splitting of chemisorbed SiClF3 into adsorbed SiF3 and a chlorine adatom on Si-terminated WSi2(112) with the tetragonal structure by rev-vdW-DF2 => r(Si···Cl) of the scissile bond in the transition structure 2.23 Å, TS imaginary mode frequency with a frozen slab (absolute value) 69 cm⁻¹, net atomic Bader charges summed over the adsorbate in the transition state -0.40 e, ZPE difference between transition state and initial state -0.03 eV
SiCl2CH3* -> SiClCH3* + Cl* on δ-Ni2Si(100) with Ni termination, in the b < a < c setting by rev-vdW-DF2 => r(Si···Cl) of the scissile bond in the transition structure 2.99 Å, TS imaginary mode frequency with a frozen slab (absolute value) 67 cm⁻¹, net atomic Bader charges summed over the adsorbate in the transition state -0.15 e, ZPE difference between transition state and initial state -0.01 eV
Cl atom transfer from adsorbed SiCl2CH3 to the Si-terminated CoSi2(111) surface, leaving SiClCH3* by rev-vdW-DF2 => r(Si···Cl) of the scissile bond in the transition structure 2.84 Å, TS imaginary mode frequency with a frozen slab (absolute value) 60 cm⁻¹, net atomic Bader charges summed over the adsorbate in the transition state -0.40 e, ZPE difference between transition state and initial state -0.01 eV
SiCl(CH3)3(a) → Si(CH3)3(a) + Cl(a) on the W(110) facet by rev-vdW-DF2 => r(Si···Cl) of the scissile bond in the transition structure 2.46 Å, TS imaginary mode frequency with a frozen slab (absolute value) 151 cm⁻¹, net atomic Bader charges summed over the adsorbate in the transition state -0.21 e, ZPE difference between transition state and initial state -0.02 eV
elementary step SiClCH2CHCH2* → SiCH2CHCH2* + Cl* at the Ni/Si-terminated (111) surface of NiSi by rev-vdW-DF2 => r(Si···Cl) of the scissile bond in the transition structure 2.44 Å, TS imaginary mode frequency with a frozen slab (absolute value) 105 cm⁻¹, net atomic Bader charges summed over the adsorbate in the transition state -1.42 e, ZPE difference between transition state and initial state -0.03 eV
Cl atom transfer from adsorbed SiCl4 to the Si-terminated TaSi2(10-12) surface, leaving SiCl3* by rev-vdW-DF2 => r(Si···Cl) of the scissile bond in the transition structure 2.17 Å, TS imaginary mode frequency with a frozen slab (absolute value) 91 cm⁻¹, net atomic Bader charges summed over the adsorbate in the transition state -0.25 e, ZPE difference between transition state and initial state -0.02 eV
Cl atom transfer from adsorbed SiClF to the Si-terminated NbSi2(10-12) surface, leaving SiF* by rev-vdW-DF2 => r(Si···Cl) of the scissile bond in the transition structure 2.38 Å, TS imaginary mode frequency with a frozen slab (absolute value) 47 cm⁻¹, net atomic Bader charges summed over the adsorbate in the transition state -0.60 e, ZPE difference between transition state and initial state -0.02 eV
the reaction SiCl* + H* → HCl* + Si* on Si-terminated PtSi(011) (axes b < a < c) by rev-vdW-DF2 => r(Si···Cl) of the scissile bond in the transition structure 2.55 Å, chlorine-hydrogen distance in the activated complex (bond being formed) 1.50 Å, TS imaginary mode frequency with a frozen slab (absolute value) 369 cm⁻¹, net atomic Bader charges summed over the adsorbate in the transition state 0.29 e, ZPE difference between transition state and initial state -0.13 eV
the reaction SiClN(CH3)2* → SiN(CH3)2* + Cl* on Ru/Si-terminated CsCl-type RuSi(110) by rev-vdW-DF2 => r(Si···Cl) of the scissile bond in the transition structure 2.56 Å, TS imaginary mode frequency with a frozen slab (absolute value) 109 cm⁻¹, net atomic Bader charges summed over the adsorbate in the transition state 0.11 e, ZPE difference between transition state and initial state -0.05 eV
SiCl4(a) → SiCl3(a) + Cl(a) on the Ru(0001) facet by rev-vdW-DF2 => r(Si···Cl) of the scissile bond in the transition structure 2.39 Å, TS imaginary mode frequency with a frozen slab (absolute value) 156 cm⁻¹, net atomic Bader charges summed over the adsorbate in the transition state -0.46 e, ZPE difference between transition state and initial state -0.04 eV
bond scission in SiCl2I* yielding SiClI* + Cl* on Si-terminated HfSi(210) (axes chosen so that b < c < a) by rev-vdW-DF2 => r(Si···Cl) of the scissile bond in the transition structure 2.98 Å, TS imaginary mode frequency with a frozen slab (absolute value) 70 cm⁻¹, net atomic Bader charges summed over the adsorbate in the transition state -0.90 e, ZPE difference between transition state and initial state -0.01 eV
the reaction SiH3Cl* → SiH3* + Cl* on Mo/Si-terminated tetragonal MoSi2(110) by rev-vdW-DF2 (remark: it probably has a faster way to split) => r(Si···Cl) of the scissile bond in the transition structure 2.78 Å, TS imaginary mode frequency with a frozen slab (absolute value) 69 cm⁻¹, net atomic Bader charges summed over the adsorbate in the transition state -0.62 e, ZPE difference between transition state and initial state -0.01 eV
the reaction SiCl3* → SiCl2* + Cl* on Ni(111) by rev-vdW-DF2 => r(Si···Cl) of the scissile bond in the transition structure 2.41 Å, TS imaginary mode frequency with a frozen slab (absolute value) 46 cm⁻¹, net atomic Bader charges summed over the adsorbate in the transition state -0.20 e, ZPE difference between transition state and initial state -0.01 eV
Cl atom transfer from adsorbed SiCl2I2 to the Si-terminated Mo3Si(110) surface, leaving SiClI2* by rev-vdW-DF2 (remark: the barrier may be too low, as DFT didn't follow the whole path) => r(Si···Cl) of the scissile bond in the transition structure 2.56 Å, TS imaginary mode frequency with a frozen slab (absolute value) 45 cm⁻¹, net atomic Bader charges summed over the adsorbate in the transition state -0.79 e, ZPE difference between transition state and initial state -0.01 eV
Cl atom transfer from adsorbed SiClOH to the Si-terminated Mo5Si3(110) surface, leaving SiOH* by rev-vdW-DF2 => r(Si···Cl) of the scissile bond in the transition structure 2.96 Å, TS imaginary mode frequency with a frozen slab (absolute value) 97 cm⁻¹, net atomic Bader charges summed over the adsorbate in the transition state -0.56 e, ZPE difference between transition state and initial state -0.02 eV
the reaction SiCl3CH3* → SiCl2CH3* + Cl* on Si-terminated ZrSi2(021) (axes c < a < b) by rev-vdW-DF2 (remark: DFT didn't follow the whole path) => r(Si···Cl) of the scissile bond in the transition structure 2.13 Å, TS imaginary mode frequency with a frozen slab (absolute value) 77 cm⁻¹, net atomic Bader charges summed over the adsorbate in the transition state -0.19 e, ZPE difference between transition state and initial state -0.02 eV
Cl atom transfer from adsorbed SiCl2 to the Si-terminated NiSi2(111) surface, leaving SiCl* by rev-vdW-DF2 => r(Si···Cl) of the scissile bond in the transition structure 2.41 Å, TS imaginary mode frequency with a frozen slab (absolute value) 92 cm⁻¹, net atomic Bader charges summed over the adsorbate in the transition state -0.38 e, ZPE difference between transition state and initial state -0.02 eV